First-principles data

Q: What does LDA (CP2K, on a learned potential's structure) give for a Σ13(510) GB in W with P_i (site 1) + Si_W (roomy site)?
A: The resistance-area product is 1.407 fΩ m².

Q: What does r2SCAN (our DFT code, on a learned potential's structure) give for a Σ13(510) grain boundary in Cu with S in hole 1 and O in hole 3 and its roomy atom taken out and its tight atom taken out?
A: The resistance-area product is 1.233 fΩ m².

Task: estimate the LDA (CP2K, unrelaxed, basis: double-ζ polarised, mesh ang: 28, transmission mesh ang: 130) result for the O-doped Cu Σ11(113) grain boundary (interstitial site 1, 3-fold cell).
Answer: resistance-area product 0.3508 fΩ m²

Task: estimate the r2SCAN (our DFT code, on a learned potential's structure) result for a (10-15) GB in Ru.
Answer: resistance-area product 0.6924 fΩ m²

Task: estimate the r2SCAN (our DFT code, on a learned potential's structure) result for a Σ19(116) grain boundary in Mo, second form, with its roomy atom taken out and its tight atom taken out.
Answer: resistance-area product 0.8223 fΩ m²

Q: What does LDA (SIESTA, on a learned potential's structure, single-ζ) give for a Ru (10-12) grain boundary with co-segregated S (interstitial position 1) and C (interstitial position 3)?
A: The resistance-area product is 0.8424 fΩ m².

Q: What does r2SCAN (CP2K, on a learned potential's structure) give for a Σ11(113) grain boundary in Cu with C in hole 1 and C for its roomy atom and its tight atom taken out, in a 4-fold cell?
A: The resistance-area product is 0.551 fΩ m².

Q: What does r2SCAN (CP2K, on a learned potential's structure) give for a Σ7(0001) Ru twist boundary co-doped with O (interstitial site 1) and S (spacious substitutional site)?
A: The resistance-area product is 0.6325 fΩ m².